First-principles data

- (La,Si):ZrO₂, tetragonal P42/nmc, 12.5% La plus 6.25% Si cation-site substitution with compensating vacancies on 3.12% of O sites, fully relaxed, single Zr₂₆La₄Si₂O₆₂ SQS: HSE06 on r2SCAN+rVV10 geometries (remark: not checked against measurements; the polar phase is strongly distorted; the tetragonal cell is distorted, and is tetragonal only on average) offset of the highest occupied level from that of the polar Pca2_1 phase, aligned at the anions -0.04 eV, conduction-band offset relative to the polar Pca21 phase (anion-aligned) 0.05 eV
- Cu2O(100) with 5.6 bridging OH per nm² (a model of copper's native oxide), reaction O-H* + HfCl4 → O-HfCl3* + HCl at a full inhibitor layer of acetylacetone (enol) (bound by Hacac + OH* → C5H7O2* + H2O; 2.8 per nm²), 1.43 nm² cell: HSE06-D3(BJ)//r2SCAN+rVV10 (remark: not checked against measurements) E_TS − E(separated reactants) 0.55 eV, ΔE‡ (from the adsorbed state) 0.99 eV, shift of the transition-state energy by the inhibitor, inhibited less uninhibited surface, each at its best site 1.48 eV, ΔE, separated reactants → adsorbed products 0.47 eV, reaction energy from the separated reactants to the separated products -0.03 eV
- clean Ru(0001) surface versus an a-SiO₂ surface with 4.1 OH groups per nm², initial uptake of tricarbonyl(1,3-cyclohexadiene)ruthenium after the inhibitor aniline (100 Pa; a full layer wherever it stays), p_precursor = 10 Pa: transition-state theory on optB88-vdW//r2SCAN+rVV10 (no better than guessing on published processes) (remark: r2SCAN+rVV10 missed its lab check on sticking probabilities; first steps on ideal surfaces, not a film's selectivity; one patch of a glass that a learned potential made; the limits are for a further step that takes 1 s or no time; the slab has a lower form; this approach missed its lab check on selectivity; uptake on Ru(0001) is rough; uptake on SiO2 may be too low) lower bound on the orders of magnitude by which uptake is faster on Ru(0001) than on SiO₂ at 150 °C 1.5, lower bound on the orders of magnitude by which uptake is faster on Ru(0001) than on SiO₂ at 250 °C 2.3, lower bound on the orders of magnitude by which uptake is faster on Ru(0001) than on SiO₂ at 350 °C 2.8, upper end of the range of log10(rate on Ru(0001) / rate on SiO₂) for uptake at 150 °C 10.0, upper end of the range of log10(rate on Ru(0001) / rate on SiO₂) for uptake at 250 °C 10.7, upper end of the range of log10(rate on Ru(0001) / rate on SiO₂) for uptake at 350 °C 9.7
- reaction of OH⁻ with Si(OSiH₃)(GeH₃)₂-GeH₃ in water, breaking the Si–Ge bond (cluster model of native-oxide-covered SiGe), 3 additional explicit H₂O, etchant at 1 mol L⁻¹, associative reaction path: ωB97M-V/SMD//B3LYP-D4 (remark: this method missed its lab check) electronic energy of the post-reactive complex measured from the reactants at infinite separation -147.1 kJ mol⁻¹
- cubic (B1) Al₀.₆₇Sc₀.₃₃N with 18.8% Mg on the cation sublattice and 6.25% compensating vacancies on the N sublattice, fully relaxed, single Al₂₃Sc₁₆Mg₉N₄₅ SQS: DFT (PBEsol) (remark: not checked against measurements) cell length a 4.286 angstrom
- the aqueous cleavage of the Si-Si bond of SiHF-Si on an edge of a ten-atom cage cut from silicon and capped with H, as on a (100) face (a cluster model of silicon) by OH⁻, 3 further explicit waters, etchant at 1 mol/L, associative path: LC-ωPBE-D3(BJ)/SMD//B3LYP-D4 (remark: this method missed its lab check) G_rel of the reactant complex (RC) at 25 °C, with the infinitely separated reactants set to zero 44.2 kJ mol⁻¹, ΔG of the first intermediate (adduct) vs. separated reactants at 25 °C -16.2 kJ mol⁻¹, Gibbs energy of the 2nd intermediate with respect to the infinitely separated reactants at 25 °C (bond ruptured, new group attached to the centre) -0.8 kJ mol⁻¹, G_rel of the 3rd TS (H transfer, T = 25 °C, zero at separated reactants) 7.8 kJ mol⁻¹, G_rel of the product complex (25 °C, reference: infinitely separated reactants) -84.4 kJ mol⁻¹
- clean (111) surface of copper, reaction Si(nPr)Cl3 → Si(nPr)Cl2* + Cl* (Si(nPr)Cl3 = trichloro(propyl)silane), 10 Pa gas pressure, 0.88 nm² cell: transition-state theory on optB88-vdW//r2SCAN+rVV10 (remark: r2SCAN+rVV10 missed its lab check on sticking probabilities; the product can fall back, so it assumes a further step that takes 1 s) log10 of the site-normalized net reaction rate in s⁻¹ at 150 °C, with competing channels neglected -3.9, log10 of the site-normalized net reaction rate in s⁻¹ at 250 °C, with competing channels neglected -3.3, log10 of the site-normalized net reaction rate in s⁻¹ at 350 °C, with competing channels neglected -4.0, log10 of the site-normalized net reaction rate in s⁻¹ at 450 °C, with competing channels neglected -5.2
- reaction cyclo[CH2CH2CHCHCH]* → CpH* + H* on Si-terminated HfSi(210) (axes b < c < a): rev-vdW-DF2 C-H separation at the saddle point for the dissociating bond 1.64 angstrom, absolute value of the transition-state imaginary frequency, frozen slab 680 cm⁻¹, total net Bader charge of the adsorbed species in the TS geometry -0.66 e, ΔZPE‡ (forward) -0.12 eV
- elementary step H₂O* + Br* → HBr* + OH* on Mo(110): r2SCAN+rVV10//rev-vdW-DF2 (remark: not checked against measurements) reaction energy with each species adsorbed separately 1.20 eV
- interstitial O in amorphous InGaZnO4 (cooled at 270 K/ps), at a site where it rests at charge 0 as a peroxide ion, with O bonded to Zn at 1.91 Å, Ga at 2.05 Å, and O bonded to Ga at 1.98 Å, Zn at 1.99 Å, Fermi level at the conduction band minimum, against ½O2: HISS (remark: a learned potential made the glass; not checked against measurements, and a related check on crystals missed; a single hole may be bound too weakly; one site in one model) formation energy of the defect in the -1 charge state -0.79 eV
- gaseous Zn(O2CH), name: (formato)zinc: ωB97X-D3(BJ) Zn Hirshfeld charge 0.39 e, Hirshfeld charge on the formato ligand -0.39 e, Hirshfeld N_α − N_β for the Zn atom 0.87, Hirshfeld spin population on the formato ligand 0.13
- amorphous mixed oxide of indium, gallium and zinc in the atomic proportions 1:1:4, O atom (bonded to 1 In and 3 Zn; 3.96 Å from the defect) at interstitial H (charge -1; as a hydroxyl; nearest metals Zn at 2.5 Å, In at 2.5 Å, Zn at 2.6 Å, Zn at 2.6 Å and In at 2.7 Å): LAK on r2SCAN geometries (remark: such values missed their lab check; a learned potential made the glass; it may ionize in a larger cell; metals trap two of the electrons, and in HSE06 such forms are almost never as stable as charge +1; includes a lasting rearrangement of the glass) ¹⁷O C_Q 2.25 MHz
- orthorhombic Hf₀.₅Zr₀.₅O₂ sandwiched between W(001) electrodes, Hf atom (bonded to 4 O at 2.03 to 2.15 Å and 2 W at 3.18 to 3.39 Å; 2.2 Å into the orthorhombic Hf0.5Zr0.5O2 from the electrode's outer plane that the polarization points towards) in a stack: PBEsol ΔSCF on r2SCAN geometries (remark: atoms' shifts narrowly missed their lab check; one small model of the interface; the oxide's binding energies are probably too high) Hf 4f XPS binding energy difference (solid vs. Fermi level minus gas-phase HfF₄ vs. vacuum level) -9.20 eV
- β-Ga2O3 in C2/m, Fe on Ga's site, charge 0, spin 5/2, on the Ga site with 6 O at a mean 2.00 Å, about Cs symmetry, nucleus: O with 2 Ga at 1.83 Å and 1 Fe at 1.96 Å, 1.96 Å from the atom with the most spin: r2SCAN on HSE06 geometries quadrupolar coupling constant χ of oxygen-17 5.61 MHz, integrated spin magnetization in the atom's Voronoi volume 0.125 electrons
- otherwise H-covered Si(001)-2×1 under −1.5% in-plane strain, reaction Cl* + H* → HCl(g) (recombinative desorption) with one atom from each of two neighbouring top atoms that aren't dimerised (SiH-Cl and SiH-H), 2.29 nm² slab cell: transition-state theory on RPBE//r2SCAN+rVV10 (remark: r2SCAN+rVV10 missed its lab check on barriers; a lower path may exist) log10 of k in 1/s for the activated step at a temperature of 400 °C -1.2, log10 of k in 1/s for the activated step at a temperature of 600 °C 2.0, log10 of k in 1/s for the activated step at a temperature of 800 °C 4.1, log10 of k in 1/s for the activated step at a temperature of 1000 °C 5.5
- surface reaction RhCl(ads) + H(ads) → Rh(ads) + HCl(ads) on Rh(111): rev-vdW-DF2 (remark: this method puts whole depositions too far uphill) reaction energy with each species adsorbed separately 1.51 eV